First-principles data

| crystal | symmetry | system | functional | result |
|---|---|---|---|---|
| Ni2Si | Pnma | vacancy-mediated vanadium diffusion, on Ni's site, paired with a vacancy of Ni, axes b < a < c | PBEsol on r²SCAN geometries | magnetic moment of V (at the transition state) 0 μB |
| NiSi | Pnma | migration of the vanadium interstitial, axes b < a < c | optB86b-vdW on r²SCAN geometries | magnetic moment of V (at the transition state) 0.48 μB |
| TiAlN2 | I41/amd | vanadium-for-Al substitution, an ordered alloy | PBEsol on r²SCAN geometries | magnetic moment of V 0 μB |